DD-RSH-CAM predicts that a Cs monovacancy (V_Cs) in CsTbZnSe₃ (Cmcm, no. 63) (remark: further charges may be stable; 4f levels left out) has a (0/-) charge transition level above the VBM of 0.34 eV and a (0/-) charge transition level below the CBM of 3.24 eV. PBE0 gives O on N's site in wurtzite AlN (P63mc) a (+/-) charge transition level above the VBM of 5.52 eV. r²SCAN with HSE06 band edges gives a Zn antisite on the Cu site (Zn_Cu) in stannite-type Cu₂ZnSnSe₄ a (+/0) charge transition level above the VBM of 0.60 eV and a (+/0) charge transition level below the CBM of 0.01 eV. r²SCAN with HSE06 band edges gives a Si atom occupying a B lattice site (Si_B) in KNa₂BO₃ (Pmmn, no. 59) a (+/0) charge transition level above the VBM of 2.34 eV, a (+/0) charge transition level below the CBM of 2.33 eV, a (0/-) charge transition level above the VBM of 3.94 eV and a (0/-) charge transition level below the CBM of 0.74 eV. DD-RSH-CAM predicts that an interstitial Mo atom (Moᵢ) in anatase (TiO₂) has a (3+/2+) charge transition level above the VBM of 3.91 eV and a (3+/2+) charge transition level below the CBM of 0.73 eV. r²SCAN with HSE06 band edges gives an O atom occupying an As lattice site (O_As) in ZnSnAsP (I2₁2₁2₁, no. 24) a (+/-) charge transition level above the VBM of 0.65 eV and a (+/-) charge transition level below the CBM of 0.49 eV. HSE gives a Zn monovacancy (V_Zn) in cubic spinel ZnGa₂O₄ (remark: further charges may be stable) a (-/2-) charge transition level above the VBM of 1.49 eV and a (-/2-) charge transition level below the CBM of 2.91 eV. r²SCAN with HSE06 band edges predicts that a Zn interstitial (Znᵢ) in K₂Zn(H₂P₂O₇)₂·2H₂O (P-1, no. 2) (remark: further charges may be stable) has a (2+/+) charge transition level above the VBM of 3.52 eV, a (2+/+) charge transition level below the CBM of 3.61 eV, a (+/0) charge transition level above the VBM of 4.07 eV and a (+/0) charge transition level below the CBM of 3.07 eV. r²SCAN+rVV10 with HSE06 band edges predicts that a N atom occupying a Se lattice site (N_Se) in Zr₃Sn₂Se₈ (C2/m, no. 12) (Wyck. 4i, x/a = 0.11, y/b = 0, z/c = 0.4) has a (0/-) charge transition level above the VBM of 0.00 eV and a (0/-) charge transition level below the CBM of 0.90 eV. DD-RSH-CAM gives a F atom occupying an O lattice site (F_O) in Pb₂O₃ (R-3, no. 148) a (+/-) charge transition level above the VBM of 2.14 eV and a (+/-) charge transition level below the CBM of 0.69 eV. HSE predicts that a Co atom occupying a Ru lattice site (Co_Ru) in NaYRuH₆ (F-43m, no. 216) (remark: further charges may be stable) has a (+/0) charge transition level above the VBM of 3.08 eV, a (+/0) charge transition level below the CBM of 0.86 eV, a (0/-) charge transition level above the VBM of 3.27 eV and a (0/-) charge transition level below the CBM of 0.68 eV. r²SCAN gives the Ge–S complex (Ge_Si–S_Si) in c-Si a (2+/+) charge transition level above the VBM of 0.22 eV and a (+/0) charge transition level above the VBM of 0.62 eV.